DFT results

Crystal	Symmetry	System	Functional	Remark	Electron band mass [mₑ]
GeBi3SbSe7	P3m1	-	r2SCAN+rVV10	-	0.17
hexagonal Gd2O3	P-3m1	-3% uniaxial strain along [11-20]	DFT-PBEsol	doubtful	2.93
tetragonal PbTiO3	P4mm	+2% biaxial strain in the (001) plane	DFT-PBE	doubtful	0.76
rhombohedral CsAuF₂	R3̄m	at the lattice parameters of CsAgF₂	DFT-PBE	-	0.55
TiWO5	Cc	+2.4% biaxial strain in the (100) plane	PBE+U	doubtful	1.38
orthorhombic strontium magnesium fluoride	Cmc2₁	(001) in-plane biaxial strain of +2%, no out-of-plane cell relaxation	DFT-PBE	-	0.54
rhombohedral MgZn₄S₃Se₂	R3m	(0001)-plane biaxial strain: -0.8%	vdW-DF-cx	-	0.15
tetragonal KLi₂CuO₂	I4mm	-	DFT-PBEsol	-	0.90
Rb3NbO8	I-42m	-	DFT-PBE	-	2.26
orthorhombic Li₂GaAlO₄	C222₁	(001)-plane biaxial strain: -1%	DFT-PBE	-	0.45
tetragonal NaSb₂NbO₆	P4mm	-	DFT-PBE	-	0.59
monoclinic zinc pyroarsenate	C2/m	(010) in-plane biaxial strain of +2.4%, no out-of-plane cell relaxation	PBE+D3(BJ)	-	0.26